First-principles data

[DFT (r2SCAN)] La8Cu2In (C2/m): E_f = -0.18 eV atom⁻¹
[DFT (r2SCAN)] LaNiRuSi2 (I-4m2): Si-site Vzz = -2.77 ×10²¹ V/m², Si-site field-gradient asymmetry parameter = 0.89
[r2SCAN+rVV10 shifted to the HSE06 gap] AuCl (aurous chloride) (P4_2/ncm): static index of refraction (electronic only) = 2.30, optical permittivity ε_opt = 5.27, index of refraction at 589 nm = 2.41, optical birefringence (λ → ∞) = 0.162, birefringence Δn at 589 nm = 0.225, Abbe's number = 14
[r2SCAN+rVV10] Ba13Sn8Si6P22 (I-42m): ⟨q_Bader⟩(Ba) = 1.38 e, ⟨q_Bader⟩(Sn) = 0.45 e, ⟨q_Bader⟩(Si) = 2.02 e, ⟨q_Bader⟩(P) = -1.53 e
[DFT (r2SCAN)] Y4Ir2In5 (P2/m): yttrium 4d occupation number per atom = 2.1, occupied Y 4d band center relative to the Fermi level = -2.39 eV, iridium 5d occupation number per atom = 8.1, occupied Ir 5d band center relative to the Fermi level = -2.53 eV, indium 5s occupation number per atom = 1.2, occupied In 5s band center relative to the Fermi level = -5.59 eV
[DFT (r2SCAN)] Ca3La2Au2 (C2/m): abs(m_spin) on La (SOC) = 0.19 Bohr magnetons
[DFT (r2SCAN)] ScVO2(SeO3)2 (P2_1/c): C44 = 20.8 GPa, C55 = 24.2 GPa, C66 = 31.0 GPa, C15 = 7.9 GPa, C25 = 10.1 GPa, C35 = 4.6 GPa
[hybrid DFT (HSE06)] C7H6FNS (P-1): computed bandgap = 2.89 eV
[DFT (r2SCAN)] Pd8Ga2Sn (Immm), 119Sn Mössbauer spectrum: δ(Sn) relative to CaSnO3 or SnO2 = 1.49 mm/s, Sn quadrupole splitting = 0.33 mm/s, Sn-site Vzz = -3.94 ×10²¹ V/m², Sn-site field-gradient asymmetry parameter = 0.04
[r2SCAN+rVV10] TaV3Se8 (P-6m2): C11 = 149 GPa, C12 = 47.5 GPa, C13 = 12.3 GPa, C33 = 40.3 GPa, C44 = 11.0 GPa
[DFT (r2SCAN)] Pt5Cu7 (C222): E_f = -0.15 eV atom⁻¹
[r2SCAN+U] BaMg30CrO32 (P4/mmm): convex hull distance ΔE_hull = 102 meV/atom, calculated density = 3.79 g/cm^3
[DFT (r2SCAN)] Ag3In2Ga (Cmcm): absorption cross section per particle volume (C_abs/V) for a small sphere immersed in water, 400 to 700 nm = 11 μm²/μm³, absorption cross section per particle volume (C_abs/V) for a small sphere immersed in water, 700 to 1350 nm = 2.5 μm²/μm³
[DFT (r2SCAN)] SnRuIrO6 (P42nm): magnetic moment per atom = 0.11 μB per atom
[r2SCAN+rVV10 shifted to the HSE06 gap] C16H13F6N5O (P1): static index of refraction (electronic only) = 1.66, optical permittivity ε_opt = 2.77, index of refraction at 589 nm = 1.69, optical birefringence (λ → ∞) = 0.163, birefringence Δn at 589 nm = 0.180, Abbe's number = 38
[DFT (r2SCAN)] Sc4Ag3Au (P4/mmm): wavelength of the reflectance dip = 530 nm, R_min at the reflectivity dip = 29 %